monoclinic MgPtTe4 (#10) | r2SCAN+rVV10 | net magnetization: 0.00 μ_B/atom
Li3NbO4 (I-43m) | HSE06 | theoretical min. direct gap: 5.65 eV | theoretical band gap including spin-orbit coupling: 5.64 eV | ρ_calc: 4.00 g cm⁻³ | decomposition energy (negative if stable): -31 meV/atom
monoclinic Bi2O3(SeO4) (#14), (010) surface | r2SCAN+rVV10 | electron affinity χ from a semilocal functional: 6.64 eV | ionisation potential from a semi-local functional: 7.73 eV
cubic CsAu (#221) | r2SCAN+rVV10 | net magnetization: 0.00 μ_B/atom
orthorhombic YbNi4Si (#65) | PBEsol | ρ_calc: 9.28 g cm⁻³ | electronic density of states at the Fermi level N(EF): 0.86 per eV per atom
hexagonal Ti3Mo2Au3C4 (#194) | r2SCAN | net magnetization: 0.00 μ_B/atom
C16 Zr2Ni (#140), (101) surface, spin-restricted | r2SCAN | E_surf: 1.86 J m⁻²
orthorhombic SiNH (#29) | r2SCAN+rVV10 | volume per atom: 11.1 Å³ per atom
monoclinic In2Te2Se (#9), Ag interstitial | r2SCAN+rVV10 (remark: may include the filling of a band) | Ag binding energy (one added atom): -0.83 eV
orthorhombic NiCrO4 (#63) | r2SCAN+U+rVV10 | theoretical min. direct gap: 2.17 eV
K8Hg2In5VTe16 (Cmm2) | r2SCAN+rVV10 | E_form: -0.77 eV per atom
hexagonal CsTbS2 (#194), (10-11) surface | r2SCAN+rVV10 | E_surf: 0.67 J m⁻²
Er3Ru2Ge3 (Cmcm) | r2SCAN | ρ_calc: 9.83 g cm⁻³ | electronic density of states at the Fermi level N(EF): 0.36 per eV per atom
monoclinic NiCu2Sn4 (#12) | r2SCAN | net magnetization: 0.00 μ_B/atom
orthorhombic Zr5Pd6Sn9 (#17) | r2SCAN | modulus of elasticity in shear: 52 GPa | Young's modulus E: 135 GPa
tetragonal Ta4Ru5 (#139) | r2SCAN (remark: the magnetic order is undecided) | site magnetic moment (max.): 0.48 μ_B | magnetisation μ0M: 0.11 T | magnitude of the spin polarization at the Fermi level: 34 % | energy by which FM order is favored over the best competing order: 1 meV per magnetic atom
Hf2SnN MAX phase (#194), compare: mixture | BEEF-vdW against the same mixture | BEEF-vdW energy relative to the mixture of competing phases: 41 meV/atom
rhombohedral Hf3CO4 (#166) | r2SCAN | net magnetization: 0.00 μ_B/atom
orthorhombic Sc2FeRu2Al (#63), (001) surface | r2SCAN | electron work function: 3.50 eV
rhombohedral Ge5O(AsO4)6 (#167) | r2SCAN+rVV10 | theoretical min. direct gap: 3.55 eV
triclinic CoNi7Si8 (#2), (110) surface, spin-restricted | r2SCAN | E_surf: 2.04 J m⁻²
orthorhombic NiO2 (#58) | r2SCAN | ρ_calc: 5.87 g cm⁻³ | decomposition energy (negative if stable): 112 meV/atom | cohesive energy per atom: 4.20 eV per atom
SnB4O7 (P-1) | r2SCAN | E_form: -2.34 eV per atom
rhombohedral DyOF | r2SCAN | modulus of elasticity in shear: 73 GPa | Young's modulus E: 189 GPa
hexagonal TaNi2Be (#194) | PBEsol | ρ_calc: 10.76 g cm⁻³ | decomposition energy (negative if stable): 82 meV/atom | electronic density of states at the Fermi level N(EF): 0.69 per eV per atom
Co8N (Fm-3m) | r2SCAN | site magnetic moment (max.): 2.12 μ_B | magnetisation μ0M: 1.70 T | magnitude of the spin polarization at the Fermi level: 68 % | energy by which FM order is favored over the best competing order: 63 meV per magnetic atom
cubic Y3ScO6 (#206) | derived from the study of a defect (r2SCAN, against HSE06's band edges), and from the study of self-trapping (r2SCAN, with the carrier's self-interaction removed) | energy to replace an electron hole with H⁺: -1.53 eV
NaCaLa3Pt5As5 (Cc) | r2SCAN | volume per atom: 22.2 Å³ per atom
triclinic Ag2BeSiSe2S2 (#1) | a search for surface states (r2SCAN+rVV10) (remark: may differ on a face or cut of like energy; a learned potential puts a cut that couldn't be used 0.12 J/m² lower) | theoretical energy depth to which empty surface states extend into the bandgap: 0.00 eV | theoretical extension of filled surface states into the gap from the valence band edge: 0.11 eV | theoretical part of the energy gap Eg taken up by surface states: 0.11 eV
tetragonal Li2In3GaAs2Te2Se2 (#115) | HSE06 | theoretical min. direct gap: 0.88 eV | theoretical band gap including spin-orbit coupling: 0.69 eV
triclinic Li4Zn2GaSbS8 (#1) | HSE06 | theoretical E_gap: 2.54 eV
Zn6As3Br2Cl (Pbam) | r2SCAN+rVV10 | E_form: -0.54 eV per atom